formula & functional & d$_{TS}$(C-H), breaking bond [Å] & magnitude of the imaginary frequency at the transition state in the rigid-slab approximation [1/cm] & total net Bader charge of the adsorbed species in the TS geometry [e] & ZPE correction to the forward barrier [eV] \\
\hline
the reaction CH3CHNHCH3* → CH3CNHCH3* + H* on Ru(0001) & rev-vdW-DF2 & 1.60 & 789 & -0.22 & -0.13 \\